Computed values

HSE06 gives a nearest-neighbor Cd_Ga–In_Ga pair in alpha-gallium(III) nitride (charge 0, spin 1/2, about Cs symmetry, nucleus: In with 4 N at 2.10 to 2.11 Å, part of the defect, 5.15 Å from the atom with the most spin) (remark: the isotropic part lacks core polarization) an A(¹¹⁵In) principal value (smallest in magnitude) of -63.4 MHz, an indium-115 hyperfine tensor eigenvalue with the second-largest absolute value of -79.4 MHz and an A(¹¹⁵In) principal value (largest in magnitude) of -79.7 MHz.